First-principles data

| Formula | Case | Theory | Remark | ¹¹⁵In nuclear quadrupole coupling constant (C_Q) [MHz] | Quadrupolar asymmetry parameter ηQ |
|---|---|---|---|---|---|
| In-Ga-Zn oxide (amorphous, 2:1:2 metal atomic ratio) | In atom (bonded to 5 O; to 6 O without the defect; 2.25 Å from the defect) at an O vacancy holding two H (charge +2; as one H on metal and a hydroxyl; the missing O was bonded to 3 In and 1 Zn; nearest metals Zn at 1.9 Å, In at 2.1 Å, In at 2.2 Å, Ga at 3.7 Å and In at 3.8 Å) | r²SCAN | such values missed their lab check, which had only other elements; a learned potential made the glass | 190 | 0.87 |